Computed values

When Y4Au3Li (P4/mmm) is calculated with HSEsol (remark: without LO-TO splitting), the highest zone-center phonon is 338 cm⁻¹. We ran r2SCAN meta-GGA on Ti₄W₅ (#164) (remark: without LO-TO splitting) and found that its highest zone-center phonon is 251 cm⁻¹. When NbNiGe (#139) is calculated with GGA-PBEsol (remark: without LO-TO splitting), the highest zone-center phonon is 304 cm⁻¹. We ran GGA-PBEsol on CrGe2 (P6222) (remark: without LO-TO splitting) and found that its highest zone-center phonon is 289 cm⁻¹. When V₅Al (#65) (at the lattice parameters of Nb₅Al) is calculated with SevenNet-l3i5 (machine-learned potential) (remark: without LO-TO splitting), the highest zone-center phonon is 213 cm⁻¹. We ran r2SCAN+D3(BJ) on Pt₃Se₄Te₂ (#156) (ε_[112̄0] = +0.8%, uniaxial) (remark: without LO-TO splitting) and found that its highest zone-center phonon is 217 cm⁻¹. When NbAuIn₂ (#123) is calculated with HSE06 hybrid DFT (remark: without LO-TO splitting), the highest zone-center phonon is 197 cm⁻¹. We ran PET-MAD-S 1.6 (machine-learned potential) on Rh₂CuV (#225) (at the lattice parameters of Rh₂CuPb) (remark: without LO-TO splitting) and found that its highest zone-center phonon is 146 cm⁻¹.